First-principles data

We ran r2SCAN on aluminum on the tin site (Al_Sn) in SnGaMg6 (space group P4/mmm, #123) (on 1 of 8 sublattice sites) and found that its substitution energy is 0.61 eV.
We ran r2SCAN+rVV10 on Au substituting for Pd in SrPd4In (space group F-43m) (1 in 16) and found that its substitution energy is -0.16 eV.
When Rh substituting for Cd in Cu2CdGeTe4 (space group I-42m) (1 in 4) is calculated with r2SCAN, the substitution energy is 1.19 eV.
We ran HSE06 on yttrium on the lanthanum site (Y_La) in fergusonite NbLaO4 (on 1 of 4 sublattice sites) (remark: doubtful: it includes the strain energy of another functional's geometry) and found that its substitution energy is 0.01 eV.
We ran r2SCAN+D3(BJ)-ATM on Ca substituting for La in La2Sn2O7 (space group Fd-3m) (1 in 8) and found that its substitution energy is 3.84 eV.
When manganese on the chromium site (Mn_Cr) in CrSc2H6 (space group Fm-3m, #225) (on 1 of 4 sublattice sites) is calculated with r2SCAN, the substitution energy is -0.33 eV.
When Sn substituting for In in RhPdIn2 (space group P4/mmm) (1 in 16) is calculated with optB88-vdW (remark: doubtful: it includes the strain energy of another functional's geometry), the substitution energy is 0.32 eV.
We ran r2SCAN on calcium on the potassium site (Ca_K) (site 3 of 3) in Sn2Zn2NaK3 (space group Pm, #6) (on 1 of 12 sublattice sites) (remark: doubtful) and found that its substitution energy is -0.14 eV.
We ran optPBE-vdW on selenium on the phosphorus site (Se_P) (5-fold site) in Pt2Ir2La2P3 (space group I-4m2, #119) (on 1 of 12 sublattice sites) (remark: doubtful: it includes the strain energy of another functional's geometry) and found that its substitution energy is 1.22 eV.
We ran HSE06 on tin on the gallium site (Sn_Ga) in GaCo2Zr5 (space group I4/mcm, #140) (on 1 of 4 sublattice sites) and found that its substitution energy is -0.09 eV.
When lithium on the magnesium site (Li_Mg) in In2Pd4LaMg (space group R-3m, #166) (on 1 of 4 sublattice sites) is calculated with PET-MAD-S 1.6 (machine-learned potential), the substitution energy is 0.32 eV.
We ran PBEsol on Sb substituting for As (8-fold site) in Ta2As3P (space group C2/m) (1 in 18) and found that its substitution energy is 0.87 eV.
When Y substituting for La in NaCaLaF6 (space group P3) (1 in 6) is calculated with HSE06, the substitution energy is -0.03 eV.
We ran r2SCAN+rVV10 on sulfur on the selenium site (S_Se) in GeSe2 (space group I-42d, #122) (on 1 of 32 sublattice sites) and found that its substitution energy is -0.23 eV.
We ran LDA on strontium on the potassium site (Sr_K) in HgKC2N2I (space group Cmcm, #63) (on 1 of 6 sublattice sites) (remark: doubtful: it includes the strain energy of another functional's geometry) and found that its substitution energy is -0.75 eV.
When bismuth on the arsenic site (Bi_As) in Ga3CuAs2Se2 (space group P-4m2, #115) (on 1 of 8 sublattice sites) is calculated with PBEsol, the substitution energy is 1.25 eV.
We ran PBEsol on hafnium on the tantalum site (Hf_Ta) in Al2RhTa (space group P4/mmm, #123) (on 1 of 8 sublattice sites) and found that its substitution energy is -0.41 eV.
We ran PBEsol on hafnium on the tantalum site (Hf_Ta) (site 1 of 2) in IrTa (space group Pmma, #51) (on 1 of 12 sublattice sites) and found that its substitution energy is -0.25 eV.
When Fe substituting for Mn in Mn4Ir7Ge6 (space group Im-3m) (1 in 8) is calculated with r2SCAN (remark: not the ground state), the substitution energy is 1.32 eV.
When iodine on the tellurium site (I_Te) in Pb4S2SeTe (space group Pmm2, #25) (on 1 of 4 sublattice sites) is calculated with PBEsol (remark: doubtful), the substitution energy is -0.35 eV.
We ran BEEF-vdW on Ni substituting for Ga in hexagonal InGaO3 (space group P63/mmc) (1 in 8) and found that its substitution energy is 3.63 eV.
We ran SevenNet-l3i5 (machine-learned potential) on indium on the tin site (In_Sn) in Sn6Cu5Au (space group R-3, #148) (on 1 of 12 sublattice sites) and found that its substitution energy is 0.01 eV.
When copper on the magnesium site (Cu_Mg) in InNi2Mg (space group P4/mmm, #123) (on 1 of 8 sublattice sites) is calculated with SevenNet-0 (machine-learned potential), the substitution energy is 0.58 eV.
We ran mBEEF on Co substituting for Ti (15-fold site) in Ti5Si3 (space group P63/mcm) (1 in 20) (remark: doubtful: it includes the strain energy of another functional's geometry) and found that its substitution energy is 1.78 eV.